DFT results

Formula & Symmetry & Functional & Incompressibility [GPa] & measured \\
\hline
V₄Ta & R3̄m, #166 & PBEsol & 197 & - \\
Ag2ZnPbTe4 & I-4 & PBEsol & 45 & - \\
calcium fluoride & P4₂/mnm, #136 & PBEsol & 70 & CaF2 (phase not stated): bulk modulus 90 GPa (300 K, cubic, from single-crystal elastic constants) \\
MnFeAl₂ & P4/mmm, #123 & PBEsol & 168 & - \\
Ba2RuRhPb2 & P-4m2 & r²SCAN & 36 & - \\
SrBa2PbTeSe3 & Pm & PET-OMAD-S (machine-learned potential) & 39 & - \\
Sc2TeSe3 & P1 & PET-OMat-S (machine-learned potential) & 34 & - \\
SrCaNCl & P-3m1 & PET-OMat-S (machine-learned potential) & 50 & - \\
SiCO₂Cl & C2/m, #12 & PBEsol & 2 & - \\
ZnTl₂Se₄ & P4̄2m, #111 & PBEsol & 34 & - \\
LiMg2AlSe4 & I-4 & PBEsol & 44 & - \\
SrMgTiPt₂ & I4̄m2, #119 & PET-OMat-S (machine-learned potential) & 84 & - \\
HfSc3Ir2 & Fmm2 & HSE06 & 123 & - \\
Rb₂ZnGeTe₄ & I4̄2m, #121 & PBEsol & 19 & - \\
La₂YScO₆ & P1, #1 & MACE-MPA-0 (machine-learned potential) & 122 & - \\
YScSe₂ & R3̄m, #166 & PET-MAD-S 1.6 (machine-learned potential) & 79 & - \\
Hf₂TaVC₄ & Cmmm, #65 & PBEsol & 278 & - \\
WTiSiGe₃ & Amm2, #38 & PBEsol & 165 & - \\
SrCaS₂ & R3̄m, #166 & PBEsol & 57 & - \\
Nb5Pt & C2/m & PET-MAD-S 1.6 (machine-learned potential) & 151 & - \\
LaPdGe₂Si & I4mm, #107 & MACE-MPA-0 (machine-learned potential) & 91 & - \\
Sc₂SiTe & R3m, #160 & PBEsol & 73 & - \\
ZrTiSi2 & Pmc21 & SevenNet-l3i5 (machine-learned potential) & 143 & - \\
InGa₂Sn & Fm3̄m, #225 & HSE06 & 49 & - \\